Calculated properties

formula & space group & case & method & remark & result \\
\hline
NiF$_2$(110) surface & - & top Ni atom (originally bonded to 5 F) carrying 1 H (the surface has 1 F fewer), 1.20 nm² cell & r2SCAN+rVV10 & - & Bader atomic charge of Ni 1.30 e; outward relaxation of the Ni atom -0.38 Å; shortest Ni-surface bond distance, d$_{min}$ 1.98 Å; number of surface bonds retained by the Ni atom 4 \\
Si$_{0.5}$Ge$_{0.5}$(100) (2×1) reconstruction with one F on each atom of the dimers & - & etch step (*Ge)(*Si)(*SiF)GeF + F(g) → (*Ge)(*Si)GeF2 + *SiF• (F• breaking the Ge-Si dimer bond, from the Ge side), at a site where one Ge atom starts bonded to F at 1.74, Si at 2.40, Si at 2.47, Ge at 2.44 Å, 1.22 nm² cell & r2SCAN+rVV10 & not checked against measurements; one random arrangement of the alloy & ΔE from the separated reactants to the product -3.28 eV \\
Ti & #194 & free-standing (10$\bar{1}$0) slab, 0.76 nm thick,, 6 atomic layers, both faces Ti-terminated and cut 0.85 Å above the next layer & RPBE on rescaled r2SCAN geometries & a lower magnetic state may have been missed; the relaxation wasn't fully converged; functionals differ widely on its moments & g(E$_F$), electronic density of states per atom at the Fermi level 1.54 states/(eV atom) \\
Ge(100)-(2×1), with one H on each dimer atom & - & etch step (*Ge)2(*GeH)GeH + NF2(g) → (*Ge)2(*GeH)Ge• + NHF2(g) (NF2• taking H), 1.28 nm² cell & transition-state theory on RPBE//r2SCAN+rVV10 & r2SCAN+rVV10 missed its lab check on barriers; semilocal DFT tends to lower or remove radicals' barriers & log10(r/s⁻¹) for barrier crossing per vacant site from the gas at 1 Torr and 25 °C -2.7; log10(r/s⁻¹) for barrier crossing per vacant site from the gas at 1 Torr and 250 °C -0.5; log10(r/s⁻¹) for barrier crossing per vacant site from the gas at 1 Torr and 600 °C 1.0 \\
O vacancy in amorphous Ga–Zn–O with a cation ratio Ga:Zn of 5:1 & - & 174-atom sample no. 4 & HISS + transition-state theory with r2SCAN prefactors & a learned potential made the glass; not checked against measurements; corrected for the glass's own relaxation & E$_a$ from an Arrhenius fit of the defect diffusivity over 100–400 °C, charge state +2 1.95 eV; lg(D$_0$ / cm² s⁻¹), charge state +2, Arrhenius fit over 100–400 °C -0.8 \\
Ta$_4$Pd$_3$Te$_{16}$ & #12 & r2SCAN structure, axes b < c < a & r2SCAN with spin–orbit coupling & without dispersion, so weakly bound layers or chains may lie too far apart & Fermi velocity averaged over the Fermi surface 3.06 ×10⁵ m/s \\
zinc-blende InP & - & pair made of a C-on-P substitution and an O-on-P substitution, charge 0, atom: C with 4 In at 2.18 to 2.26 Å, part of the defect & r2SCAN & - & ground-state partial charge on carbon from Bader analysis -1.15 e \\
monoclinic ZrO$_2$ & - & pair made of a Si-on-Zr substitution and an O monovacancy, charge -1, spin 1/2, on the O site with 3 Zr at a mean 2.09 Å, about C1 symmetry, nucleus: Zr with 6 O at 2.03 to 2.31 Å and 1 Si at 2.77 Å, 2.77 Å from the atom with the most spin & DD-PBE0 on HSE06 geometries & the isotropic part is numerically unsure by about 3 MHz; the isotropic part lacks core polarization & isotropic hyperfine parameter a for zirconium-91 -8.64 MHz \\
amorphous In-Ga-Zn oxide (In:Ga:Zn = 2:3:1) & - & O atom (bonded to 2 In and 2 Ga; 2.79 Å from the defect) at an O vacancy (charge 0; the missing O was bonded to 1 In and 2 Ga; nearest metals In at 1.6 Å, Ga at 1.8 Å, Ga at 2.1 Å, In at 2.9 Å and In at 3.6 Å) & r2SCAN & such values missed their lab check; a learned potential made the glass & ¹⁷O C_Q -3.54 MHz; η (EFG) 0.69 \\
CH$_4$* → CH$_3$* + H* on Al/Co-terminated CoAl(110) with 4.4 preadsorbed AlCl per nm² & - & 0.91 nm² cell & r2SCAN+rVV10//rev-vdW-DF2 & the same calculation in rev-vdW-DF2 missed its lab check on clean surfaces' barriers; the slab's lower magnetic state isn't used & reverse activation barrier from the separately adsorbed products 1.13 eV; E$_{TS}$ − E(gas-phase reactant) 0.39 eV; change in apparent activation energy relative to the clean surface, both measured from the gas phase 0.00 eV \\
cubic Y$_2$O$_3$ & - & Al-on-Y substitution, charge +2, C2 symmetry & r2SCAN & - & mean separation of the defect's aluminum atom from 4 neighbouring oxygen atoms 1.838 Å; total spin moment m$_{spin}$ 2 Bohr magnetons \\
Ti$_5$Si$_3$ & #193 & N at a vacancy of Si near Si on Ti's site, replacing one 4d Ti atom & LAK + defect scattering theory & not checked against measurements; only the initial slope, as a whole at.% may add far less; probably only metastable against splitting into two defects & isotropic average of the dilute-limit defect resistivity per at.% 117 μΩ cm per at.% \\
hydroxylated α-Al2O3(0001), with 15.3 bridging OH per nm² & - & band of the rock of CH3 bonded to Al (mixed with the bend of OH bonded to two Al; antisymmetric Al-C stretch of CH3 bonded to Al; the 3rd highest in wavenumber of 3 such; 7 modes per cell) at the reacting site after the step O-SiMe3* + Al2Me6 → O-Al2Me5* + SiMe4 (earlier: SiMe3(NMe2) binds at O-H and loses NMe2 as HNMe2), 1.4 nm² cell & r2SCAN+rVV10 & not checked against measurements; the product may have lower forms; less sure, as it couples to atoms that were held & I$_{IR}$ per cell (E ⊥ surface) 5.2 km/mol \\
fluorine-covered rutile GeO$_2$(110) carrying 5.6 terminally bound and 5.6 bridge-bonded F per nm², onto which 3.7 HF per nm² have been adsorbed & - & 1.07 nm² cell & RPBE//r2SCAN+rVV10 & a rebuilt layer, which a real surface needn't reach; sensitive to the slab's thickness & vacuum level shift relative to the unmodified surface, referenced to the electrostatic potential deep in the slab -0.32 eV \\
tetragonal BaTiO$_3$ & #99 & Au-on-Ba substitution, with the pure elements as reservoirs & HSE06 & the perfect host is probably unstable at 0 K; not checked against measurements & defect formation energy E^f for a mid-gap Fermi level 7.93 eV; most stable charge state with the Fermi level at midgap 1 e; E$_f$(q = +1, E$_F$ = E$_{VBM}$) 6.25 eV; E$_f$(q = -1, E$_F$ = E$_{VBM}$) 10.09 eV \\
CH$_2$N adsorbed on η2-CuAl(001) terminated by Al and Cu (axes b < c < a) & - & - & rev-vdW-DF2 & - & shortest interfacial N–Al bond, adsorbate N to surface Al 2.01 Å; C–H bond length in the adsorbate 1.10 Å; C–N bond length in the adsorbate 1.28 Å \\
zinc-blende GaP & - & K-on-Ga substitution & r2SCAN & - & unpaired electron number in the q = 0 state 0.0; unpaired electron number in the q = -1 state 1; unpaired electron number in the q = -2 state 0.0; m$_{loc}$(K), q = -1, PAW-sphere projection 0.03 Bohr magnetons \\
Ru(0001), with a quarter layer of O in hcp hollows (2×2) & - & band of the rock of CH2 bonded to C and two Ru (one mode per cell) at the reacting site after the step ZnEt2 → ZnEt* + Et*, 1.0 nm² cell & rev-vdW-DF2 & such values missed their lab check in r2SCAN+rVV10; the product may have lower forms & band position (harmonic approximation) 511 cm⁻¹ \\
gaseous Sc(SiMe3)Cl2 & - & name: dichloro(trimethylsilyl)scandium & binary-encounter-Bethe (BEB) theory on G0W0 levels//ωB97X-D3(BJ) & not checked against measurements & total electron-impact ionization cross section at 70 eV 24.4 Å²; total electron-impact ionization cross section at 100 eV 23.2 Å²; total electron-impact ionization cross section at 200 eV 17.8 Å²; total electron-impact ionization cross section at 500 eV 10.2 Å²; total electron-impact ionization cross section at 1000 eV 6.10 Å² \\
NH$_2$/NH-terminated β-Si$_3$N$_4$(0001) with 6.0 NH$_2$ nm⁻² and 6.0 NH nm⁻² & - & N atom (in C6H18N3Zr; bonded to 2 C and Zr; one of 2 alike) of the adsorbed product of the step N-Zr(NEtMe)3* + NH3 → N-Zr(NH2)(NEtMe)2* + HNEtMe (earlier: Zr(NEtMe)4 binds at N-H and loses NEtMe as HNEtMe), coverage 0.67 per nm² & HSE06 ΔSCF on r2SCAN+rVV10 geometries & its lab check passed, but had no case like this; the product may have lower forms & N 1s BE (vs. E$_{vac}$ of the adsorbate-free surface, one-point calibration to experiment) 401.07 eV; nitrogen 1s core-electron binding energy shift (ΔCEBE) from the same level in the substrate 0.63 eV \\
clean GaN(10$\bar{1}$0) surface & - & surface Ga atom (bonded to 3 N, and to O of the adsorbate; 0.1 Å below the adsorbate-free surface's top heavy atom) beside adsorbed atomic O, coverage 1.01 per nm² & r2SCAN+rVV10 & - & d$_{min}$(Ga–N) 1.89 Å; largest bonded Ga–N distance 1.96 Å; Ga(surface)-O(adsorbate) bond distance 1.83 Å \\
gaseous AsF & - & name: arsenic monofluoride & binary-encounter-Bethe (BEB) theory on G0W0 levels//ωB97X-D3(BJ) & not checked against measurements & total electron-impact ionization cross section at 70 eV 4.84 Å²; total electron-impact ionization cross section at 100 eV 4.74 Å²; total electron-impact ionization cross section at 200 eV 3.83 Å²; total electron-impact ionization cross section at 500 eV 2.30 Å²; total electron-impact ionization cross section at 1000 eV 1.41 Å² \\
2H-AlN & - & Os-on-Al substitution, charge -2, spin 3/2, about C3v symmetry, nucleus: Os with 4 N at 2.10 to 2.21 Å, part of the defect and with the most spin & r2SCAN on HSE06 geometries & - & net spin within the atom's Voronoi cell 1.922 electrons \\
Si(111) with one F bonded to every outermost Si atom & - & etch step (*Si)SiF3 + Br(g) → *Si• + SiBrF3(g) (Br• breaking the last Si-Si back bond; once the site has reacted with 2 F2), 1.15 nm² cell & transition-state theory on HSE06-D3(BJ)//r2SCAN+rVV10 with a CCSD(T) cluster correction & this method missed its lab check on barriers; an adsorbed atom starts beneath the surface; its electronic state is in doubt; semilocal DFT tends to lower or remove radicals' barriers; without the halogen atom's spin-orbit coupling & log10(rate/s⁻¹) per free site, from the gas at 1 Torr and 25 °C -4.3; log10(rate/s⁻¹) per free site, from the gas at 1 Torr and 250 °C -0.7; log10(rate/s⁻¹) per free site, from the gas at 1 Torr and 600 °C 1.2 \\